Calculated properties

HfZr3C2 in P-3m1 by DFT-r2SCAN => relative gain in the moments on expanding the lattice by 1% in volume -1.99 %
MoSi2-type Al2Fe in I4/mmm by DFT-r2SCAN => relative gain in the moments on expanding the lattice by 1% in volume 6.83 %